{"formula": "Hf2Se3Te", "sg": "P3m1", "case": "point defect V_Hf^× (site 3 of 4), 36-atom supercell, referenced to the pure elements", "xc": "r2SCAN+D3(BJ)", "remark": "doubtful", "formation energy [eV]": 4.89}
{"formula": "ScIrCoB2", "sg": "I-4m2", "case": "neutral Ir-on-Co antisite, 25-atom cell, from the pure elements", "xc": "HSE06", "remark": "doubtful: it includes the strain energy of another functional's geometry", "formation energy [eV]": -0.79}
{"formula": "CoIn8", "sg": "P31m", "case": "point defect V_In^× (next to 2 Co and 8 In), supercell of 27 atoms, under indium-rich conditions", "xc": "PBEsol", "formation energy [eV]": 0.97}
{"formula": "K2Ca2SbBi", "sg": "P4mm", "case": "point defect V_K^× (next to 1 Sb), 24-atom supercell, referenced to the pure elements", "xc": "HSE06", "remark": "doubtful: it includes the strain energy of another functional's geometry", "formation energy [eV]": 2.37}
{"formula": "CaLa3Te4", "sg": "Cmmm", "case": "point defect V_Te^× (next to 2 Ca and 4 La), 32-atom supercell, referenced to the pure elements", "xc": "r2SCAN+D4+SOC", "remark": "doubtful: it includes the strain energy of another functional's geometry", "formation energy [eV]": 4.59}
{"formula": "InSnBi", "sg": "P3m1", "case": "point defect V_Sn^×, 27-atom supercell, referenced to the pure elements", "xc": "OFR2", "remark": "doubtful: it includes the strain energy of another functional's geometry", "formation energy [eV]": 0.04}
{"formula": "Sn3Ge2Se10", "sg": "P-3m1", "case": "point defect Ge_Se^× (site 5 of 5), 45-atom supercell, referenced to the pure elements", "xc": "LDA", "remark": "doubtful: it includes the strain energy of another functional's geometry", "formation energy [eV]": -0.59}
{"formula": "MgScIr4Ga2", "sg": "P4/mmm", "case": "point defect Ga_Mg^×, 32-atom supercell, referenced to the pure elements", "xc": "MS1", "remark": "doubtful: it includes the strain energy of another functional's geometry", "formation energy [eV]": -0.39}
{"formula": "FeIr5", "sg": "Cmmm", "case": "point defect V_Ir^× (site 1 of 3), supercell of 48 atoms, under iridium-rich conditions", "xc": "PBEsol", "formation energy [eV]": 2.38}
{"formula": "CaMg8Y3", "sg": "P3m1", "case": "point defect C_i^×, 36-atom supercell, referenced to the pure elements", "xc": "r2SCAN+rVV10", "remark": "doubtful: it includes the strain energy of another functional's geometry", "formation energy [eV]": 0.55}
{"formula": "SrLaCuSe3", "sg": "P-1", "case": "neutral Cu vacancy, 36-atom cell, from the pure elements", "xc": "HSE06", "remark": "doubtful: it includes the strain energy of another functional's geometry", "formation energy [eV]": 1.41}
{"formula": "Sn4Ge4SeTe7", "sg": "P1", "case": "neutral Te-on-Ge antisite (site 2 of 4), 32-atom cell, from the pure elements", "xc": "r2SCAN", "formation energy [eV]": 0.87}
{"formula": "Ba3TaSn2O9", "sg": "P2/m", "case": "neutral Ba vacancy (site 1 of 2), 30-atom cell, from the pure elements", "xc": "r2SCAN", "formation energy [eV]": 3.47}
{"formula": "Ru3Co5Si8", "sg": "R3", "case": "point defect V_Co^× (next to 7 Si), 32-atom supercell, referenced to the pure elements", "xc": "r2SCAN+rVV10", "remark": "doubtful: it includes the strain energy of another functional's geometry", "formation energy [eV]": 1.17}
{"formula": "BaAu8Cu4", "sg": "C2/m", "case": "neutral Au vacancy (14-fold site), 26-atom cell, from the pure elements", "xc": "HSE06", "remark": "doubtful: it includes the strain energy of another functional's geometry", "formation energy [eV]": 0.50}
{"formula": "KTi2F7", "sg": "Cmmm", "case": "point defect V_F^× (site 1 of 3), 30-atom supercell, referenced to the pure elements", "xc": "LDA", "remark": "doubtful: it includes the strain energy of another functional's geometry", "formation energy [eV]": 6.07}